| formula | symmetry | method | result |
|---|---|---|---|
| I₆MgRhTl | P312 | r²SCAN | hole mass (harmonic mean over directions) 2.680 m_e |
| Sn3Si2 | I41/amd | GFN1-xTB (tight binding) | shear modulus (Hill average) 20.95 GPa; Young's modulus (Hill average) 56.80 GPa; elastic constant C11 96.37 GPa; elastic constant C12 45.85 GPa; elastic constant C13 55.39 GPa; elastic constant C33 84.54 GPa |
| Ag₂CaGeS₄ | I222 | GW (G0W0@HSE06) | computed smallest direct gap 2.269 eV |
| Bi₂ScSi₂Zr | P4mm | HISS | elastic constant C33 145.2 GPa; elastic constant C44 73.71 GPa; Poisson's ratio (Hill average) 0.193; longitudinal speed of sound in a polycrystal 4.738 km/s; transverse speed of sound in a polycrystal 2.924 km/s; elastic Debye temperature 345.5 K |